Computed values

| formula | symmetry | case | functional | remark | result |
|---|---|---|---|---|---|
| Ta2VN5 | Cmcm | (110) surface | r²SCAN | - | surface energy σ 0.92 J m⁻² |
| rhombohedral Sn15Pt16S17 | R3, No. 146 | - | r²SCAN | - | modulus of rigidity (G) 65 GPa; modulus of elasticity in tension 166 GPa |
| LiGa3 | P42/mnm | - | PBEsol | - | formation energy 0.00 eV/atom |
| Tb2Ni6ZnAl8Si | Cmmm | - | r²SCAN | - | decomposition energy (negative if stable) 64 meV atom⁻¹; total density of states (TDOS) at EF 0.31 per eV per atom |
| cubic Ga4NaF12 | Im-3, No. 204 | - | r²SCAN | - | density 4.04 g cm⁻³; cohesive energy of the solid 4.10 eV/atom; total density of states (TDOS) at EF 0.061 per eV per atom |
| NiMn(BO3)2 | R-3 | temperature: 300 | Boltzmann equation in r2SCAN+U | - | mean phonon Γ/ω at 300 K (r2SCAN+U BTE) 0.80 %; proportion of κ_lat due to intermode phonon tunnelling at 300 K (Boltzmann transport, r²SCAN+U) 1.00 % |
| hexagonal AcP | P63/mmc, No. 194 | - | r²SCAN | - | cell volume per atom 31.7 Å^3/atom |
| orthorhombic Cs2Te3 | Cmc21, No. 36 | - | r2SCAN+rVV10 | - | density 4.83 g cm⁻³; decomposition energy (negative if stable) -15 meV atom⁻¹; cohesive energy of the solid 2.74 eV/atom |
| AgCuMgAlSe4 | I-4 | wavelength: 1064, thickness: 10 | r2SCAN+rVV10, for the best-conducting or the mean polarisation | - | lowest plasmon energy for the electric field along the most conductive direction or averaged over directions 1.40 eV |
| trigonal BiLa2NaSe2 | P-3m1, No. 164 | - | HSE06 | - | theoretical lowest direct bandgap 1.02 eV |
| Pt2Te3 | R-3m | - | r2SCAN+D4 | - | density 10.64 g cm⁻³; decomposition energy (negative if stable) -2 meV atom⁻¹; total density of states (TDOS) at EF 0.26 per eV per atom |
| tetragonal NbKN2 | I-42d, No. 122 | (1 1 1)-oriented surface | r²SCAN | may be polar | surface energy σ 1.44 J m⁻² |